Simulation summary

1. trigonal yttrium gallium germanide (YGaGe) [P3m1]: r²SCAN Y 4d PDOS per atom integrated over occupied states 2.1, occupied Y 4d band center relative to the Fermi level -2.88 eV, Ga 4s PDOS per atom integrated over occupied states 1.1, occupied Ga 4s band center relative to the Fermi level -7.64 eV, Ga 4p PDOS per atom integrated over occupied states 2.2, occupied Ga 4p band center relative to the Fermi level -4.12 eV
2. hexagonal zirconium tin selenide (Zr5Sn3Se) [P63/mcm]: r²SCAN modulus of elasticity in shear 73.2 GPa, Young's modulus E 182 GPa, Poisson's ratio 0.24, mass density 7.60 g/cm^3, bulk modulus −V(∂P/∂V) 116 GPa, A^U 0.04
3. orthorhombic CaCu6Ga6 intermetallic [Immm]: r²SCAN bandwidth of hyperbolic dispersion 0.00 eV, average interband dielectric loss factor ε″ over the 800–2500 nm band 50
4. rhombohedral Sr2PdZn intermetallic [R3m]: r2SCAN+rVV10 magnitude of the Zn quadrupole coupling constant 21.6 MHz, position of the highest-frequency peak in the zinc NQR spectrum 6.48 MHz